Simulation summary

(CH3)2NNH2 adsorbed on Mo(110) precovered with 2.9 (CH3)3CN per nm² (1.75 nm² cell) was studied in rev-vdW-DF2, where its nearest-neighbour N_ads–Mo_surf distance equals 2.37 angstrom, its longest C-N bond length in the adsorbate equals 1.46 angstrom and its N–N bond length in the adsorbate equals 1.45 angstrom.